PET-OMat-S+D3(BJ) (machine-learned potential) gives orthorhombic AsIn3P2 in Imm2 a mean atomic volume of 26.5 Å³ per atom.